First-principles data

| compound | functional | remark | result |
|---|---|---|---|
| Fm-3m TiC(100) on P63mc AlN(10-10) | r2SCAN+rVV10 | this method failed a lab check: work of separation | W<sub>sep</sub> 1.56 J/m2 |
| P-3m1 MgCl2(0001) on F-43m InSb(110) | r2SCAN+rVV10 | - | W<sub>sep</sub> 0.138 J/m2; shortest film–substrate distance 3.76 Å; interface dipole Δ -0.0913 eV |